compound & case & functional & remark & ε(+2/+1) − E_VBM, 4H-SiC [eV] & EC − E(+2/+1) for 4H-SiC [eV] & trap energy ET − EV for the +2/+1 transition, with respect to the a-SiO2 valence band [eV] & energy from the +2/+1 transition level up to the amorphous SiO2 CBM [eV] & ε(+1/0) − E_VBM, 4H-SiC [eV] & EC − E(+1/0) for 4H-SiC [eV] \\
\hline
interstitial C near the interface of SiO2 on 4H-SiC(1-100) & 3.9 Å into the 4H-SiC from interface 1, bonded to 1 C + 2 Si at charge +2, bonded to 1 C + 3 Si at charge -2 & HSE06 hybrid DFT & one site in one model; this method missed its lab check & 0.81 & 2.32 & 2.97 & 4.50 & 1.38 & 1.75 \\